1. hexagonal UPt<sub>4</sub>B [P6/mmm], point defect Cu<sub>Pt</sub> (next to 2 B), 12.5% Cu doping: hybrid DFT (HSE06) density of states within about 0.4 eV of the Fermi energy 0.342 states/eV per atom, spin polarization near the Fermi level 8.56 %, net spin magnetisation per cell 4.388 Bohr magnetons, largest single-site spin moment (m<sub>max</sub>) 2.079 Bohr magnetons
2. tetragonal Rh<sub>4</sub>PtAl<sub>5</sub> [P4/mmm], neutral point defect V<sub>Al</sub> (site 2 of 3), supercell size: 40 atoms: rev-vdW-DF2 density of states within about 0.4 eV of the Fermi energy 0.308 states/eV per atom
3. CaPd2Ag4 [I4/mmm], neutral Pd vacancy, 28-atom cell: DFT-LDA density of states within about 0.4 eV of the Fermi energy 0.339 states/eV per atom
4. rhombohedral BaMg<sub>2</sub>Ag<sub>2</sub>Ga<sub>2</sub> [R-3m], point defect Al<sub>Ga</sub>, 1/8 substitution: DFT (r2SCAN) density of states within about 0.4 eV of the Fermi energy 0.510 states/eV per atom